Calculated properties

At the r2SCAN level, a slab cut parallel to the (110) plane of InZnPtZr (≈9 Å thick, In → Cd substitution at the outermost In sites) shows a vacuum work function of 4.35 eV.
At the optB86b-vdW level, the GaMg<sub>2</sub>(0001) surface in P6<sub>3</sub>/mmc (21.6 Å slab) shows a vacuum work function of 3.83 eV.
According to PBEsol, the Ga<sub>3</sub>Fe<sub>7</sub>(1 1 0) surface in C2/m (10.5 Å slab) has a DOS near E<sub>F</sub> (about ±0.2 eV) of 0.754 states/eV per atom and a max. atomic spin moment m<sub>s</sub> of 2.709 μ_B.
At the OFR2 level, RbGeSbBr<sub>6</sub> in P312 shows a theoretical widest gap in the density of states around E<sub>F</sub> of 2.688 eV and a theoretical occupied-unoccupied gap of 2.688 eV.
At the HSE06 level, a neutral In vacancy in a sheet of InSiS3 (30-atom cell, from the pure elements) (remark: doubtful: it includes the strain energy of another functional's geometry) shows an E<sub>form</sub> of 2.16 eV.
According to M05-2X, iron replacing silicon in wurtzite-stannite HgCu<sub>2</sub>SiSe<sub>4</sub> (substituted fraction x = 1/4) has a theoretical widest gap in the density of states around E<sub>F</sub> of 1.941 eV, a theoretical occupied-unoccupied gap of 0.000 eV, a total spin magnetic moment of the cell of 4 μ_B and a max. atomic spin moment m<sub>s</sub> of 3.996 μ_B.
At the PET-OMat-S (machine-learned potential) level, GaCrAg<sub>2</sub>F<sub>8</sub> in Cmmm shows a softest optical mode frequency at q = 0 (negative if unstable) of 45.54 cm^-1.
According to HISS, the Fe<sub>3</sub>Cr<sub>3</sub>GeAs<sub>2</sub>(10-10) surface in P-62m (20.4 Å slab) (remark: doubtful: it includes the strain energy of another functional's geometry) has a specific surface energy of -0.20 J/m^2.
According to LAK, Sn<sub>2</sub>NiRuTa<sub>2</sub> in I-42d has a theoretical VBM–CBM gap of 0.50 eV.
According to PBEsol, the (11-20) surface of MgTi2C in R-3m (6.1 Å film) has a specific surface energy of 2.29 J/m^2.
At the mBEEF level, the ScGeO(1 0 0) surface in P4/nmm (3.7 Å slab) shows a vacuum work function of 4.46 eV.
At the LDA level, the GaZn<sub>2</sub>CaSi(1 0 0) surface in I-4m2 (6.0 Å slab) shows a vacuum work function of 4.06 eV.
At the vdW-DF3-opt2 level, Au<sub>4</sub>HfSc in C2/m shows a DOS near E<sub>F</sub> (about ±0.2 eV) of 0.226 states/eV per atom.
According to PBEsol, Hg<sub>3</sub>STe<sub>2</sub> in I-4m2 has a single-crystal elastic constant C44 of 18.23 GPa, a Poisson's ratio (Hill) of 0.368, a v<sub>L</sub> (polycrystal) of 2.870 km s⁻¹, a transverse sound velocity v<sub>t</sub> of the polycrystalline aggregate of 1.313 km s⁻¹ and a Debye temperature from elastic constants of 139.6 K.
At the PBEsol level, gallium replacing zinc in Sn<sub>2</sub>Zn<sub>2</sub>PSb<sub>3</sub> in C2 (substituted fraction x = 1/8) (remark: doubtful) shows a substitution energy E<sub>sub</sub> of 0.19 eV.
At the WC level, RhMo<sub>2</sub>V<sub>3</sub> in P4/mmm shows a DOS near E<sub>F</sub> (about ±0.2 eV) of 0.841 states/eV per atom.